{"formula": "amorphous SiBaOxNy (Si:Ba = 90:10, O:N = 45:55)", "xc": "r²SCAN+rVV10", "remark": "a learned potential made the glass", "mass density (ρ) [g/cm^3]": 3.146, "modulus of elasticity in tension [GPa]": 142, "average cation coordination number": 4.34, "mean bond length [angstrom]": 1.912, "formation energy E_f [eV per atom]": -1.90}
{"formula": "amorphous Hf0.6Zr0.25Si0.15O2", "xc": "r²SCAN+rVV10", "remark": "a learned potential made the glass", "mass density (ρ) [g/cm^3]": 7.415, "modulus of elasticity in tension [GPa]": 141, "average cation coordination number": 6.10, "mean bond length [angstrom]": 2.064, "formation energy E_f [eV per atom]": -3.59}
{"formula": "amorphous ZrHfSrAlOxNy (Zr:Hf:Sr:Al = 63:17:13:7, O:N = 75:25)", "xc": "r²SCAN+rVV10", "remark": "a learned potential made the glass", "mass density (ρ) [g/cm^3]": 5.966, "modulus of elasticity in tension [GPa]": 121, "average cation coordination number": 6.03, "mean bond length [angstrom]": 2.193, "formation energy E_f [eV per atom]": -3.06}
{"formula": "amorphous Si0.74B0.26O1.87", "xc": "r²SCAN+rVV10", "remark": "a learned potential made the glass", "mass density (ρ) [g/cm^3]": 2.170, "modulus of elasticity in tension [GPa]": 54.6, "average cation coordination number": 3.74, "mean bond length [angstrom]": 1.569, "formation energy E_f [eV per atom]": -2.85}
{"formula": "amorphous Sb32As11Te57", "xc": "r²SCAN+rVV10", "remark": "a learned potential made the glass", "mass density (ρ) [g/cm^3]": 5.787, "modulus of elasticity in tension [GPa]": 22.0, "mean coordination number ⟨r⟩": 2.66, "mean bond length [angstrom]": 2.849, "formation energy E_f [eV per atom]": 0.0316}
{"formula": "amorphous Sn0.7Zn0.25In0.05O1.72", "xc": "r²SCAN+rVV10", "remark": "a learned potential made the glass", "mass density (ρ) [g/cm^3]": 6.478, "modulus of elasticity in tension [GPa]": 123, "average cation coordination number": 5.47, "mean bond length [angstrom]": 2.053, "formation energy E_f [eV per atom]": -1.73}
{"formula": "amorphous Hf0.72Sr0.28O1.72", "xc": "r²SCAN+rVV10", "remark": "a learned potential made the glass", "mass density (ρ) [g/cm^3]": 7.865, "modulus of elasticity in tension [GPa]": 105, "average cation coordination number": 6.41, "mean bond length [angstrom]": 2.253, "formation energy E_f [eV per atom]": -3.63}
{"formula": "amorphous SiAlOxNy (Si:Al = 79:21, O:N = 79:21)", "xc": "r²SCAN+rVV10", "remark": "a learned potential made the glass", "mass density (ρ) [g/cm^3]": 2.669, "modulus of elasticity in tension [GPa]": 121, "average cation coordination number": 4.05, "mean bond length [angstrom]": 1.686, "formation energy E_f [eV per atom]": -2.53}
{"formula": "amorphous Ge0.18Sb0.2Te0.62", "xc": "r²SCAN+rVV10", "remark": "a learned potential made the glass", "mass density (ρ) [g/cm^3]": 5.685, "modulus of elasticity in tension [GPa]": 21.9, "mean coordination number ⟨r⟩": 2.76, "mean bond length [angstrom]": 2.808, "formation energy E_f [eV per atom]": 0.0267}
{"formula": "amorphous Si66B29Ca5 oxide", "xc": "r²SCAN+rVV10", "remark": "a learned potential made the glass", "mass density (ρ) [g/cm^3]": 2.110, "modulus of elasticity in tension [GPa]": 48.5, "average cation coordination number": 3.80, "mean bond length [angstrom]": 1.620, "formation energy E_f [eV per atom]": -2.86}
{"formula": "amorphous Ga0.12Ge0.46Sb0.11Se0.31", "xc": "r²SCAN+rVV10", "remark": "a learned potential made the glass", "mass density (ρ) [g/cm^3]": 5.099, "modulus of elasticity in tension [GPa]": 47.8, "mean coordination number ⟨r⟩": 3.44, "mean bond length [angstrom]": 2.522, "formation energy E_f [eV per atom]": -0.0957}
{"formula": "amorphous Co0.61Si0.09B0.3", "xc": "DFT (r2SCAN)", "remark": "a learned potential made the glass", "mass density (ρ) [g/cm^3]": 7.566, "mean coordination number ⟨r⟩": 11.6, "mean bond length [angstrom]": 2.338, "formation energy E_f [eV per atom]": -0.0785}
{"formula": "amorphous Ti0.76Nb0.15Ta0.09O2.12", "xc": "r²SCAN+rVV10", "remark": "a learned potential made the glass", "mass density (ρ) [g/cm^3]": 4.585, "modulus of elasticity in tension [GPa]": 133, "average cation coordination number": 5.77, "mean bond length [angstrom]": 1.956, "formation energy E_f [eV per atom]": -3.19}
{"formula": "amorphous In0.53Ga0.47O1.5", "xc": "r²SCAN+rVV10", "remark": "a learned potential made the glass", "mass density (ρ) [g/cm^3]": 6.203, "modulus of elasticity in tension [GPa]": 115, "average cation coordination number": 5.22, "mean bond length [angstrom]": 2.053, "formation energy E_f [eV per atom]": -1.89}
{"formula": "amorphous Ge0.33Te0.14Se0.53", "xc": "r²SCAN+rVV10", "remark": "a learned potential made the glass", "mass density (ρ) [g/cm^3]": 4.499, "modulus of elasticity in tension [GPa]": 17.7, "mean coordination number ⟨r⟩": 2.65, "mean bond length [angstrom]": 2.434, "formation energy E_f [eV per atom]": -0.152}
{"formula": "amorphous HfLaSiAlOxNy (Hf:La:Si:Al = 59:20:11:10, O:N = 55:45)", "xc": "r²SCAN+rVV10", "remark": "a learned potential made the glass", "mass density (ρ) [g/cm^3]": 7.818, "modulus of elasticity in tension [GPa]": 130, "average cation coordination number": 5.66, "mean bond length [angstrom]": 2.182, "formation energy E_f [eV per atom]": -2.67}
{"formula": "amorphous SiZrBaOxNy (Si:Zr:Ba = 79:14:7, O:N = 23:77)", "xc": "r²SCAN+rVV10", "remark": "a learned potential made the glass", "mass density (ρ) [g/cm^3]": 3.659, "modulus of elasticity in tension [GPa]": 171, "average cation coordination number": 4.62, "mean bond length [angstrom]": 1.982, "formation energy E_f [eV per atom]": -1.59}
{"formula": "amorphous Ta0.55Si0.32La0.13O2.21", "xc": "r²SCAN+rVV10", "remark": "a learned potential made the glass", "mass density (ρ) [g/cm^3]": 5.984, "modulus of elasticity in tension [GPa]": 83.6, "average cation coordination number": 5.28, "mean bond length [angstrom]": 1.967, "formation energy E_f [eV per atom]": -3.10}
{"formula": "amorphous In0.82Zn0.12Ga0.06O1.44", "xc": "r²SCAN+rVV10", "remark": "a learned potential made the glass", "mass density (ρ) [g/cm^3]": 6.722, "modulus of elasticity in tension [GPa]": 113, "average cation coordination number": 5.42, "mean bond length [angstrom]": 2.136, "formation energy E_f [eV per atom]": -1.78}
{"formula": "amorphous Zn0.36Sn0.31In0.2W0.13O1.67", "xc": "r²SCAN+rVV10", "remark": "a learned potential made the glass", "mass density (ρ) [g/cm^3]": 6.532, "modulus of elasticity in tension [GPa]": 104, "average cation coordination number": 5.30, "mean bond length [angstrom]": 2.039, "formation energy E_f [eV per atom]": -1.81}
{"formula": "amorphous La0.6Hf0.23Sc0.17O1.615", "xc": "r²SCAN+rVV10", "remark": "a learned potential made the glass", "mass density (ρ) [g/cm^3]": 6.683, "modulus of elasticity in tension [GPa]": 99.1, "average cation coordination number": 6.44, "mean bond length [angstrom]": 2.342, "formation energy E_f [eV per atom]": -3.74}
{"formula": "amorphous Fe66Ni14P10Sc10", "xc": "DFT (r2SCAN)", "remark": "a learned potential made the glass", "mass density (ρ) [g/cm^3]": 6.827, "mean coordination number ⟨r⟩": 12.3, "mean bond length [angstrom]": 2.625, "formation energy E_f [eV per atom]": -0.111}
{"formula": "amorphous Zn0.65In0.25Al0.1O1.175", "xc": "r²SCAN+rVV10", "remark": "a learned potential made the glass", "mass density (ρ) [g/cm^3]": 5.765, "modulus of elasticity in tension [GPa]": 101, "average cation coordination number": 4.57, "mean bond length [angstrom]": 2.020, "formation energy E_f [eV per atom]": -1.79}
{"formula": "amorphous Hf77Zr15Si8 oxide", "xc": "r²SCAN+rVV10", "remark": "a learned potential made the glass", "mass density (ρ) [g/cm^3]": 8.271, "modulus of elasticity in tension [GPa]": 139, "average cation coordination number": 6.25, "mean bond length [angstrom]": 2.084, "formation energy E_f [eV per atom]": -3.65}
{"formula": "amorphous Co0.65Nb0.06Fe0.05B0.24", "xc": "DFT (r2SCAN)", "remark": "a learned potential made the glass", "mass density (ρ) [g/cm^3]": 8.210, "mean coordination number ⟨r⟩": 12.1, "mean bond length [angstrom]": 2.415, "formation energy E_f [eV per atom]": -0.0185}
{"formula": "amorphous Ga0.17Te0.28Se0.55", "xc": "r²SCAN+rVV10", "remark": "a learned potential made the glass", "mass density (ρ) [g/cm^3]": 4.937, "modulus of elasticity in tension [GPa]": 19.5, "mean coordination number ⟨r⟩": 2.53, "mean bond length [angstrom]": 2.512, "formation energy E_f [eV per atom]": -0.196}
{"formula": "amorphous Zn0.46In0.39Zr0.15O1.345", "xc": "r²SCAN+rVV10", "remark": "a learned potential made the glass", "mass density (ρ) [g/cm^3]": 6.111, "modulus of elasticity in tension [GPa]": 102, "average cation coordination number": 5.06, "mean bond length [angstrom]": 2.087, "formation energy E_f [eV per atom]": -2.02}
{"formula": "amorphous Zr0.53Nb0.22B0.25", "xc": "DFT (r2SCAN)", "remark": "a learned potential made the glass", "mass density (ρ) [g/cm^3]": 6.642, "mean coordination number ⟨r⟩": 11.7, "mean bond length [angstrom]": 2.916, "formation energy E_f [eV per atom]": -0.124}
{"formula": "amorphous Hf27Ta27Ti24La22 oxide", "xc": "r²SCAN+rVV10", "remark": "a learned potential made the glass", "mass density (ρ) [g/cm^3]": 7.121, "modulus of elasticity in tension [GPa]": 117, "average cation coordination number": 6.24, "mean bond length [angstrom]": 2.142, "formation energy E_f [eV per atom]": -3.48}
{"formula": "amorphous Sn0.5Zn0.3Zr0.2O1.7", "xc": "r²SCAN+rVV10", "remark": "a learned potential made the glass", "mass density (ρ) [g/cm^3]": 6.152, "modulus of elasticity in tension [GPa]": 127, "average cation coordination number": 5.58, "mean bond length [angstrom]": 2.070, "formation energy E_f [eV per atom]": -2.13}
{"formula": "amorphous Sn0.69In0.24Al0.07O1.845", "xc": "r²SCAN+rVV10", "remark": "a learned potential made the glass", "mass density (ρ) [g/cm^3]": 6.433, "modulus of elasticity in tension [GPa]": 118, "average cation coordination number": 5.65, "mean bond length [angstrom]": 2.068, "formation energy E_f [eV per atom]": -1.84}
{"formula": "amorphous Ti0.61Hf0.26Nb0.13O2.065", "xc": "r²SCAN+rVV10", "remark": "a learned potential made the glass", "mass density (ρ) [g/cm^3]": 5.509, "modulus of elasticity in tension [GPa]": 122, "average cation coordination number": 5.86, "mean bond length [angstrom]": 1.993, "formation energy E_f [eV per atom]": -3.34}